ferromagnetic Co(0001) with subsurface interstitial N, the most weakly bound atom of an adsorbed layer of 10.5 N atoms/nm² (5 per cell), with the others left on the surface, most stable site up to 2.15 Å deep by rev-vdW-DF2 (remark: metastable, as a structure with another adatom moved lies lower) → vibrational frequency of N in the fixed host (lowest of three modes) 453 cm⁻¹, vibrational frequency of N in the fixed host (middle of three modes) 567 cm⁻¹, vibrational frequency of N in the fixed host (highest of three modes) 613 cm⁻¹